Computed values

formula	case	functional	remark	result
clean Ta(110)	surface Ta atom (bonded to 10 Ta, and to Ru of the adsorbate; 0.1 Å below the adsorbate-free surface's top heavy atom) beside reacted RuO4 (split into ORu (on Ta) and 3 × O (on Ta)), coverage 0.81 per nm²	r2SCAN ΔSCF on r2SCAN+rVV10 geometries	its lab check passed, but had no case like this; other products may be lower	Ta 4f7/2 core-level binding energy (CLBE, Fermi-level reference, aligned to one measured peak) 21.88 eV; Ta 4f7/2 binding energy shift relative to the substrate peak 0.32 eV; Ta 4f7/2 core-level shift excluding final-state screening, relative to the same line of the substrate 0.27 eV; final-state term of ΔE<sub>B</sub>(Ta 4f7/2) relative to the substrate peak 0.05 eV
structurally distorted (100)-oriented cubic TaN with a bare surface	surface Ta atom (bonded to 5 N, and to O of the adsorbate; 0.4 Å below the adsorbate-free surface's top heavy atom; one of 2 alike) beside intact adsorbed O3, coverage 0.65 per nm²	r2SCAN ΔSCF on r2SCAN+rVV10 geometries	its lab check passed, but had no case like this; the thin slab distorts; the surface is metastable, as it has a lower form; the slab is probably too thin, so it may be 0.4 eV off; its calibration, in a metal, may not carry over; at best metastable, as a reacted form is lower	Ta 4f7/2 core-level binding energy (CLBE, Fermi-level reference, aligned to one measured peak) 24.00 eV
clean AlN(10-10)	Ta atom (in Cl4Ta; bonded to 4 Cl, and to 2 N of the surface) of reacted TaCl5 (split into Cl4Ta (on Al and N) and Cl (on Al)), coverage 1.08 per nm²	r2SCAN ΔSCF on r2SCAN+rVV10 geometries	its lab check passed, but had no case like this; its calibration, in a metal, may not carry over; other products may be lower; less sure for a transition metal in a compound	Ta 4f7/2 core-level binding energy (CLBE, from the surface's pre-adsorption vacuum level, aligned to one measured peak) 30.83 eV